Simulation summary

When YInN2 (P-3m1) (at 4 GPa) is calculated with DFT (PBEsol), the electron effective mass is 0.31 m_e.
When lutetium monosulfide (LuS) (#194) is calculated with DFT (PBE), the density of states within about 0.2 eV of the Fermi level is 0.578 states/eV per atom and the mean Fermi velocity is 4.680 10⁵ m/s.
We ran SevenNet-l3i5+D3(BJ) (machine-learned potential) on Cd₃BeSe₂Te₂ (#156) and found that its volume is 28.4 Å³/atom.
We ran SevenNet-l3i5 (machine-learned potential) on NbSnSi₄Ge₆ (#21) (remark: without LO-TO splitting) and found that its highest zone-center phonon is 365 cm-1.